DFT-HSE06 gives the Au_Zn defect in ordered Mg₀.₂₅Zn₀.₇₅Se (P4̄3m) (an ordered alloy) a closest gold–selenium distance, charge state +1 of 2.51 Å, an off-center displacement of Au (charge state +1) of 0.13 Å, a closest gold–selenium distance, charge state -1 of 2.57 Å and an off-center displacement of Au (charge state -1) of 0.01 Å.